{"formula": "amorphous GaZnO_x (Ga/Zn = 2/1)", "case": "O atom (neighbours Ga at 1.97 Å (which has 4 O), Zn at 1.97 Å (4 O), Zn at 2.10 Å (4 O), Zn at 2.11 Å (4 O); 3.89 Å from the defect) at an O vacancy (charge 0; the missing O was bonded to 3 Ga; nearest metals Ga at 1.6 Å, Ga at 1.7 Å, Zn at 3.4 Å, Zn at 3.4 Å and Ga at 3.5 Å)", "xc": "r2SCAN with half a core hole", "remark": "such values missed their lab check; a learned potential made the glass; includes a lasting rearrangement of the glass", "shift of the onset of the O K-edge absorption (relative to the same atom without the defect) [eV]": -0.16, "shift of the centroid of the O K-edge absorption (relative to the same atom without the defect) [eV]": -0.48}
{"formula": "indium phosphide (InP)", "case": "substitutional nickel impurity at the indium site, total magnetic moment 3 μB for q = 0 and 2 μB for q = -1", "xc": "DD-r2SCAN + one-dimensional multiphonon theory with HSE06 coupling", "remark": "from an extrapolated curve; other routes probably dominate; such values missed their lab check badly, and real capture can be far faster", "direct multiphonon capture cross-section at 300 K (hole capture at charge -1) [cm²]": 1.9e-15}
{"formula": "5-fold site of α-AlF3(01-12)", "case": "ligand transfer F* + AlCl(CH3)2 → Cl* + AlF(CH3)2, which hands Cl to a top Al atom (originally bonded to 5 F), lateral cell area of 1.92 nm²", "xc": "r2SCAN+rVV10", "remark": "not checked against measurements; the ligand ends on another atom", "reaction energy (from the most strongly bound state found to the separated products) [eV]": 2.94}
{"formula": "gaseous TeCl(NiPr2)", "case": "name: chloro(diisopropylamido)tellurium", "xc": "ωB97M-V//ωB97X-D3(BJ)", "Te 5p share of the orbital emptied by vertical ionization [%]": 83, "Cl 3p share of the orbital emptied by vertical ionization [%]": 12, "root-mean-square radius of the orbital emptied by vertical ionization [Å]": 1.8}
{"formula": "wurtzite AlN", "sg": "P63mc", "case": "Pt on Al's site, charge -2, spin 1/2, about C1 symmetry, nucleus: Al with 4 N at 1.88 to 1.89 Å, 5.08 Å from the atom with the most spin", "xc": "r2SCAN on HSE06 geometries", "remark": "the isotropic part lacks core polarization", "isotropic ²⁷Al hyperfine coupling a [MHz]": 9.40, "axial ²⁷Al hyperfine coupling b (A∥ = a + 2b) [MHz]": 0.89}
{"formula": "Ru(0001), with a quarter layer of O in hcp hollows (2×2)", "case": "band of the antisymmetric deformation of CH3 bonded to N (the lower in wavenumber of 2 such; one mode per cell) at the reacting site after the step Hf(NMe2)4 → Hf(NMe2)3* + NMe2*, lateral cell size 1.0 nm²", "xc": "rev-vdW-DF2", "remark": "such values missed their lab check in r2SCAN+rVV10; the product may have lower forms", "harmonic wavenumber [cm-1]": 1314}
{"formula": "complex between the products RhBr(CO)2 and CH3CHCH2 of the gas-phase Rh(CH2CHCH2)(CO)2 + HBr protolysis", "case": "multiplicity = 1", "xc": "PBE0-D3(BJ)//ωB97X-D3(BJ)", "remark": "not checked against measurements", "enthalpy at 298 K relative to the separated reactants [kJ/mol]": -108.7}
{"formula": "tantalum nitride (TaN)", "sg": "No. 187", "case": "osmium interstitial migration", "xc": "DFT (r2SCAN)", "Bader charge of Os (in the lowest state) [e]": -0.63, "magnetic moment of Os (in the lowest state) [μB]": 0, "relaxation volume (in the lowest state) [Å³]": 25.9, "shortest Os-N distance (in the lowest state) [Å]": 1.92, "shortest Os-Ta distance (in the lowest state) [Å]": 2.32}
{"formula": "amorphous Ga-Zn oxide (Ga:Zn = 1:5)", "case": "O atom (bonded to 1 Ga and 3 Zn; 2.73 Å from the defect) at an O vacancy (charge +2; the missing O was bonded to 1 Ga and 2 Zn; nearest metals Ga at 2.4 Å, Zn at 2.7 Å, Zn at 2.7 Å, Zn at 2.7 Å and Zn at 2.8 Å)", "xc": "LAK on r2SCAN geometries", "remark": "such values missed their lab check; a learned potential made the glass", "quadrupole coupling C_Q of ¹⁷O [MHz]": -2.86}
{"formula": "Ruddlesden-Popper Sr4Ti3O10 with 2 La for Sr and 2 Na for Sr in 2 formula units", "case": "lowest arrangement found, stress-free, space group Pc, the ideal Ruddlesden-Popper cell's axes a ≤ b, single domain at 0 K and fixed strain", "xc": "r2SCAN+rVV10 with PBEsol's Born charges and ε∞", "remark": "this method missed its lab check; the Ruddlesden-Popper cell can't hold tilts that may lower it; the cell is polar, so this may be a frozen ferroelectric's response; its symmetry isn't settled; its force constants are noisier than usual", "polarization induced by 1 MV/cm (along b, in the softer sense) [μC/cm²]": 7.89, "energy density stored at 1 MV/cm (along b, in the softer sense) [J/cm³]": 3.65}
{"formula": "bare α-Al2O3(0001)", "case": "recoil ejection of Al from the surface, kick 50° from the outward normal at a random open azimuth to the Al atom, which has 3 Al-O bonds to the surface and is outermost, 1.37 nm² cell at 0 K", "xc": "DFT (r2SCAN)", "remark": "on a coarse k-mesh that may miss the band edges", "calculated band gap of the slab (before the kick) [eV]": 5.41}
{"formula": "neutral Ti–O bond hydrolysis in Ti(OH)3–OTi(OH)3 (TiO2 cluster model) in water", "case": "model with 6 extra explicit waters, bond hydrolysis in pure water", "xc": "ωB97M-V/SMD//B3LYP-D4", "remark": "this method missed its lab check; includes the metal's uptake of water; the metal may hold too few waters; forms with a further bridge, which can be much lower, were left out", "Gibbs energy of the reactant complex relative to the separated reactants (25 °C) [kJ/mol]": -7.9, "Gibbs energy of the transition state relative to the separated reactants (Ti-O breaks, 25 °C) [kJ/mol]": 25.5, "Gibbs energy of the product complex relative to the separated reactants (25 °C) [kJ/mol]": 25.0}